DFT results

C3MoNTi3 (space group R3m), (11-20) slab, 4.5 Å thick film
functional: LDA
electron work function: 4.29 eV